Task: estimate the HSE06 on r2SCAN geometries result for a Ga atom (bonded to 5 O at 1.93 to 1.95 Å) in amorphous In-Ga-O with In:Ga = 1:5 (defect-free, quenched sample 4) (remark: such values missed their lab check; a learned potential made the glass).
Answer: quadrupole coupling C_Q of ⁷¹Ga 23.2 MHz

Task: estimate the r2SCAN+rVV10 result for the alpha-PbO2-type polymorph of TiO2 with 2 aluminum and 1 molybdenum co-substituted for titanium in every 16 formula units (lowest arrangement found, stress-free, space group P1) (remark: not checked against measurements; the α-PbO2-type cell's phonons weren't tested).
Answer: mean bond length of Ti 1.935 Å, effective coordination number of Ti 5.4, mean bond length of Mo 1.869 Å, effective coordination number of Mo 5.1, mean bond length of Al 1.909 Å and effective coordination number of Al 5.9

Task: estimate the DD-PBE0 result for interstitial H in amorphous In-Ge oxide (In:Ge = 5:1) (155-atom sample no. 4, Fermi level at the conduction band minimum, against ½H2) (remark: a learned potential made the glass; not checked against measurements; includes a lasting rearrangement of the glass).
Answer: formation energy at the most stable site (charge -1, as a hydroxyl beside two trapped electrons) -0.46 eV

Task: estimate the rev-vdW-DF2 result for an ordered monolayer of the sulfonic acid C18H38O3S (R-SO3H → RSO3* + H*, R = octadecyl, H* on a surface anion) on bare rutile SnO2(110) (3.11 molecules per nm², 2 per cell) (remark: this kind of calculation missed its lab check; sensitive to the slab's thickness).
Answer: monolayer thickness (from the uncoated surface's top atom to the molecules', not counting H) 14.1 Å

Task: estimate the rev-vdW-DF2 result for Ni(CH2CHCH2)Cp adsorbed on Ni-terminated δ-Ni2Si(100) (axes b < a < c) precovered with 13.4 Si per nm² (1.05 nm² cell).
Answer: shortest bond from adsorbate Ni to surface Si 2.24 Å, shortest bond from adsorbate C to surface Si 1.94 Å, longest Ni-C bond length within the adsorbate 2.21 Å and longest C-C bond length within the adsorbate 1.50 Å

Task: estimate the HSE06 ΔSCF on r2SCAN+rVV10 geometries result for a C atom (in a molecule with no bond to the surface; bonded to 2 H, N and C; one of 4 alike) of intact adsorbed SiH2(NEt2)2 on (0001) face of beta-Si3N4 bearing 6.0 NH2 and 6.0 NH species per square nanometre (coverage 0.67 per nm²) (remark: not checked against measurements).
Answer: core-level C 1s binding-energy shift (relative to C bonded to 2 H, N and C in gaseous SiH2(NEt2)2) -1.13 eV

Task: estimate the rev-vdW-DF2 result for the step H2O* + F* → HF* + OH* on Mo(321) with a preadsorbed F coverage of 10.8 nm⁻² (1.11 nm² cell) (remark: not checked against measurements).
Answer: reaction energy (each species adsorbed separately) -0.11 eV

Q: What does PBE0-D3(BJ)//ωB97X-D3(BJ) give for the insertion reaction CuI + SiF2 → Cu(SiF2I) in the gas phase (remark: the same calculation in ωB97M-V missed its lab check on activation energies; part of the path wasn't followed, so the barrier may be higher)?
A: The transition-state enthalpy at 298 K (relative to the separated reactants, singlet path) is -102.5 kJ/mol.

Q: What does rev-vdW-DF2 give for BOC(CH3)(CHC(CH3)(O))_ad → acac_ad + B_ad on iridium (100) (acac: acetylacetonate) (remark: the barrier may be too low, as DFT didn't follow the whole path)?
A: The B-O distance in the transition state (breaking bond) is 2.40 Å, the magnitude of the transition state's imaginary frequency (rigid slab) is 78 cm-1, the net Bader charge on the adsorbate in the transition state is -0.22 e and the zero-point correction to the forward barrier is -0.03 eV.

Task: estimate the LAK on r2SCAN geometries result for a Zn atom (bonded to 5 O; 2.85 Å from the defect) at interstitial H (charge -1; as H on metal; nearest metals In at 1.8 Å, In at 2.7 Å, Zn at 2.8 Å, Zn at 2.9 Å and Zn at 3.5 Å) in amorphous mixed oxide of indium, gallium and zinc in the atomic proportions 2:1:1 (remark: such values missed their lab check; a learned potential made the glass; usually not the lowest form at this charge).
Answer: quadrupole coupling C_Q of ⁶⁷Zn -23.6 MHz

Task: estimate the DD-RSH-CAM result for Re on Cd's site in zinc-blende CdS (space group F-43m).
Answer: distance from the Re atom to its nearest neighbour, S (charge +3) 2.20 Å, displacement of the Re atom from the lattice site (charge +3) 0.02 Å, distance from the Re atom to its nearest neighbour, S (charge +2) 2.26 Å, displacement of the Re atom from the lattice site (charge +2) 0.03 Å, distance from the Re atom to its nearest neighbour, S (charge +1) 2.30 Å and displacement of the Re atom from the lattice site (charge +1) 0.03 Å

Q: What does hybrid DFT (HSE06) give for a Sn–Pt defect pair (Sn_Si–Pt_Si) in diamond cubic Si (in its lowest form at each charge)?
A: The change in formation energy at a hydrostatic volume change of -1.5% (charge -1, Fermi level at the valence band top) is 90 meV, the change in formation energy at a hydrostatic volume change of +1.5% (charge -1, Fermi level at the valence band top) is -89 meV, the change in formation energy at +2% biaxial strain in the (001) plane in the most favourable orientation (charge -1, Fermi level at the valence band top) is -507 meV, the change in formation energy at -1% strain under uniaxial stress along [110] in the most favourable orientation (charge -1, Fermi level at the valence band top) is -106 meV and the change in formation energy at +1% strain under uniaxial stress along [110] in the most favourable orientation (charge -1, Fermi level at the valence band top) is -173 meV.

Q: What does detailed balance with unit sticking on optB88-vdW//rev-vdW-DF2 give for TaCp(CO)4 adsorbed on N-terminated ε-TaN(10-11) (remark: the same calculation in rev-vdW-DF2 missed its lab check on binding energies)?
A: The log10 of the desorption rate constant in s⁻¹ (200 °C) is -21.9, the log10 of the desorption rate constant in s⁻¹ (300 °C) is -14.6 and the log10 of the desorption rate constant in s⁻¹ (400 °C) is -9.5.

Q: What does ωB97X-D3(BJ) give for the prereaction complex for the insertion SnCl2(g) + GeH2(g) → Sn(GeH2Cl)Cl(g) (singlet)?
A: The Sn-Cl distance (bond that the reaction breaks) is 2.53 Å, the Sn-Cl Mayer bond order (bond that the reaction breaks) is 0.58, the Sn-Ge distance (bond that the reaction forms) is 3.17 Å, the Sn-Ge Mayer bond order (bond that the reaction forms) is 0.27, the Ge-Cl distance (bond that the reaction forms) is 2.41 Å and the Ge-Cl Mayer bond order (bond that the reaction forms) is 0.55.

Task: estimate the optB86b-vdW on r2SCAN geometries result for Hf diffusion via vacancies in TiSi (space group Pnma) (on Ti's site, paired with a vacancy of Ti, axes b < c < a) (remark: not checked against measurements).
Answer: solute-vacancy binding energy (positive if they attract) 0.04 eV

Task: estimate the DFT (r2SCAN) result for Ru substituting for Al at the coincidence interface of Al3Sc(111) with Ti-terminated TiN(111) (one solute atom per 0.87 nm², matched at 1:4 surface cells, rotated by 0°, TiN strained by -3.4% and -3.4%) (remark: not checked against measurements; an idealized interface, with no sites tried inside the TiN; the conductor would break within itself first).
Answer: free-surface segregation energy from a substitutional site in bulk Al3Sc (negative if bound) (solute on the Al3Sc fracture surface) 0.42 eV

Task: estimate the DD-r2SCAN result for Be on Si's site next to Mg on Si's site in 4H-SiC (space group P63mc) (on the hexagonal site of Si and the hexagonal site of Si, net spin 2 μB at charge 0 and 1 μB at charge -1, in a metastable form at charge -1) (remark: the spin is unsure; such values missed their lab check).
Answer: relaxation energy (charge 0, from the geometry of charge -1) 0.33 eV, Huang Rhys factor (charge 0, from the geometry of charge -1) 4.8, effective phonon energy (charge 0, along the 0/-1 configuration coordinate) 58 meV, relaxation energy (charge -1, from the geometry of charge 0) 0.33 eV, Huang Rhys factor (charge -1, from the geometry of charge 0) 4.5 and effective phonon energy (charge -1, along the 0/-1 configuration coordinate) 64 meV

Task: estimate the r2SCAN on HSE06 geometries result for a Mg–La defect pair (Mg_Al–La_Al) in alpha-Al2O3 (charge 0, spin 1/2, about C1 symmetry, nucleus: O with 2 Al at 1.87 to 1.92 Å, 1 Mg at 2.00 Å, 1 O at 2.12 Å and 1 La at 2.18 Å, 2.12 Å from the atom with the most spin) (remark: in a test radical the isotropic part was over 25% off the all-electron value).
Answer: isotropic ¹⁷O hyperfine coupling a -86.2 MHz and axial ¹⁷O hyperfine coupling b (A∥ = a + 2b) -65.5 MHz

Task: estimate the PBEsol ΔSCF on r2SCAN+rVV10 geometries result for an Al atom (in C4H10AlO; bonded to O and C, and to 2 N and 2 Ti of the surface) of the adsorbed product of the step AlMe2(OiPr) → AlMe(OiPr)* + Me* on bare TiN(100) surface (coverage 0.86 per nm²) (remark: not checked against measurements; the program warned about the relaxation's electronic state; the product may have lower forms).
Answer: core-level Al 2p3/2 binding-energy shift (relative to Al bonded to O and 2 C in gaseous AlMe2(OiPr), after adding the adsorbate-free surface's work function) -2.53 eV

Q: What does DFT (PBEsol) give for Sb at the coincidence interface of Mo(110) with Ti-terminated TiN(111) (one solute atom per 0.98 nm², matched at 14:13 surface cells, rotated by 0.8°, TiN strained by 0.2% and -2.7%) (remark: the same calculation in r2SCAN missed its lab check; an idealized interface, with no sites tried inside the TiN)?
A: The Rice-Wang change in the work of separation per solute atom (negative if embrittling) (solute on the Mo fracture surface) is -1.73 eV.

Task: estimate the LAK with a full core hole on r2SCAN geometries result for an O atom (neighbours Zn at 1.93 Å (which has 4 O), Zn at 2.03 Å (4 O), Zn at 2.05 Å (4 O), In at 2.22 Å (6 O)) in amorphous In-Zn-O with In:Zn = 2:1 (defect-free, quenched sample 1, 1 eV broadening, energy scale calibrated to ZnO's measured peak) (remark: such values missed their lab check; a learned potential made the glass).
Answer: onset of the O K-edge absorption (where the cross-section reaches 0.25 Mb) 531.94 eV, centroid of the O K-edge absorption (over 528 to 548 eV) 538.35 eV, peak energy of the O K-edge absorption (1st of 3 peaks) 534.1 eV, peak energy of the O K-edge absorption (2nd of 3 peaks) 540.8 eV and peak energy of the O K-edge absorption (3rd of 3 peaks) 546.1 eV

Q: What does r2SCAN+rVV10 give for a free-standing (111) film of 6 cation layers cut from cubic (fluorite, Fm-3m) CeO2 (1×2 cell, bare) (remark: this method missed its lab check)?
A: The change from the bulk in the spacing between cation layers 1 and 2 (counted from the surface, mean of both faces) is -0.7 %, the change from the bulk in the spacing between cation layers 2 and 3 (counted from the surface, mean of both faces) is 0.0 % and the change from the bulk in the spacing between cation layers 3 and 4 (counted from the surface, mean of both faces) is 0.0 %.

Task: estimate the optB88-vdW//rev-vdW-DF2 result for the reaction SiI3CH2CHCH2* → CH2CHCH2* + SiI3* on Co/Si-terminated CoSi2(110) (remark: not checked against measurements).
Answer: reaction energy (each species adsorbed separately) -0.65 eV

Q: What does HSE06 on r2SCAN geometries give for an O atom (bonded to 1 Ga and 2 Zn at 1.84 to 2.01 Å) in amorphous Ga-Zn-O with Ga:Zn = 1:2 (defect-free, quenched sample 7) (remark: such values missed their lab check; a learned potential made the glass)?
A: The quadrupole coupling C_Q of ¹⁷O is -3.98 MHz.

Task: estimate the r2SCAN on HSE06 geometries result for a Sc-on-Y substitution (Sc_Y) in bixbyite Y2O3 (charge +1, spin 1/2, on the Y site with 6 O at a mean 2.28 Å, about C1 symmetry, nucleus: Y with 6 O at 2.22 to 2.34 Å, 2.34 Å from the atom with the most spin).
Answer: net spin on the atom (in its Voronoi cell) -0.011 electrons

Task: estimate the DFT (r2SCAN) result for an O atom (bonded to 1 In, 1 Ga and 2 Zn; 3.79 Å from the defect) at an O vacancy holding two H (charge +2; as one H on metal and a hydroxyl; the missing O was bonded to 2 In and 2 Zn; nearest metals In at 1.9 Å, Zn at 2.1 Å, Zn at 2.2 Å, Ga at 3.1 Å and In at 3.2 Å) in amorphous In-Ga-Zn oxide (In:Ga:Zn = 1:1:4) (remark: not checked against measurements; a learned potential made the glass; without the cell's charged background, about 0.2 eV higher per unit of positive charge; with the core hole its sign may differ).
Answer: initial-state O 1s binding-energy shift (relative to its element's mean in the defect-free film) 0.23 eV and initial-state O 1s binding-energy shift (relative to the same atom without the defect) 0.14 eV

Q: What does PBEsol on r2SCAN geometries give for an extra Zr atom in amorphous Ta50N32O18 (relaxed from the largest voids, mean over sites) (remark: the same calculation in r2SCAN missed its lab check; a learned potential made the glass; single hops understate the barrier to diffusion)?
A: The barrier of the easiest single hop is 1.24 eV.

Q: What does DFT (r2SCAN) give for Mn migration by the vacancy mechanism in MoC (space group P-6m2) (on C's site, paired with a vacancy of C) (remark: not checked against measurements; activation energies built on it missed their lab check)?
A: The migration barrier (within the (001) plane) is 2.65 eV, the upper bound on the migration barrier (in all three dimensions) is 4.37 eV and the top of the highest hop in which the guest moves (above the lowest guest-vacancy pair) is 1.51 eV.

Q: What does RPBE on rescaled r2SCAN geometries give for the C–vacancy complex in Re (space group P63/mmc) (C next to 5 Re) (remark: not checked against measurements)?
A: The binding energy of interstitial C to the vacancy (positive if they attract, without zero-point energy) is 0.54 eV and the binding energy of interstitial C to the vacancy (positive if they attract, with zero-point energy from r2SCAN) is 0.56 eV.

Task: estimate the DD-RSH-CAM result for As on Al's site in InAlP2 (space group P-4m2).
Answer: emission width at 300 K (electron capture at charge +1) 0.26 eV

Task: estimate the DFT (r2SCAN) result for La on Ta's site in amorphous TaC (mean over sites) (remark: not checked against measurements; a learned potential made the glass).
Answer: substitution energy (against bulk La and bulk Ta) 1.64 eV

Q: What does DFT (r2SCAN) give for Li at an interstitial site (Li_i) in rhombohedral perovskite LaAlO3 (in the lowest form on its migration path) (remark: rough, as the host's stress is far from linear; depends on the cell's size; not checked against measurements)?
A: The lowest principal value of the elastic dipole (positive if it expands the crystal) (charge +1, Fermi level at the valence band top) is 2.7 eV, the middle principal value of the elastic dipole (positive if it expands the crystal) (charge +1, Fermi level at the valence band top) is 5.7 eV and the highest principal value of the elastic dipole (positive if it expands the crystal) (charge +1, Fermi level at the valence band top) is 18.7 eV.